We ran DFT-r2SCAN on the Ca-Ni-In compound Ca<sub>3</sub>Ni<sub>2</sub>In<sub>5</sub> (space group P4/mbm, No. 127) and found that its imaginary dielectric function ε<sub>2</sub> (interband only) at 3 eV is 9.8 and its imaginary dielectric function ε<sub>2</sub> (interband only) at 5 eV is 5.1.

We ran DFT-r2SCAN on the Ba-La-Rh compound BaLaRh<sub>4</sub> (space group F-43m, No. 216) and found that its smallest rhodium–rhodium separation d<sub>min</sub> is 2.73 Å, its d<sub>NN</sub>(Ba–Rh) is 3.21 Å and its d<sub>NN</sub>(La–Rh) is 3.21 Å.

When NaPdSnO4 (space group Imma) is calculated with r²SCAN shifted to the HSE06 gap, the n<sub>a</sub>(589 nm) is 2.49, the RI at 589 nm (along b) is 2.34 and the RI at 589 nm (along c) is 2.61.

When the Zr-Ru-Cu compound Zr<sub>3</sub>RuCu<sub>2</sub> (space group P-3m1, No. 164) is calculated with DFT-r2SCAN, the volume is 17.3 Å³ per atom.